Hf substituting for Ta (site 1 of 2) in 4Hc-TaSe2 [P63mc] (1 in 16) was studied in r²SCAN+D3(BJ) (remark: doubtful: the cells may differ in a second way, such as a distortion that only some of them made, so their differences needn't come from the stated change), where its relative change in volume per atom equals 1.058 %.

Within r²SCAN, a neutral Ga-site vacancy in monoclinic In4Ga2PAs5 [C2, No. 5] (36-atom cell) is found to have an avg. 1NN radial relaxation around the defect (+ outward, − inward) of -0.106 Å and a max. displacement of host atoms of 0.199 Å.